Calculated properties

Within r2SCAN+rVV10, VWS2Te2 (space group P3m1) (on the lattice of NbWS2Te2) is found to have a mean nearest-neighbor separation of 2.514 Å and a ⟨d⟩ from the V site to its 3 NNs of 2.372 Å.

GaAlPSb (space group P2221) was studied in PBEsol+D3(BJ)+SOC, where its polycrystalline shear modulus in the Voigt-Reuss-Hill approximation equals 37.52 GPa, its Hill Young's modulus E_H equals 95.63 GPa, its highest Γ-point phonon frequency of the simulation cell equals 401.4 cm-1, its Poisson's ratio (Hill) equals 0.274, its estimated Vickers hardness (empirical correlation) equals 5.666 GPa and its longitudinal wave velocity of the polycrystalline aggregate equals 5.239 km/s.

Within HSE06 hybrid DFT, HgPbS2 (space group P-4m2) (external pressure of 1.5 GPa) is found to have a calculated VBM–CBM gap of 1.17 eV.

MgC2 (space group P42/mnm) (biaxially strained by +1% in the (001) plane) was studied in r2SCAN meta-GGA, where its E_strained − E_unstrained equals 1.735 meV atom⁻¹ and its direction-averaged in-plane stress σ_ip (positive for tension) equals 2.126 GPa.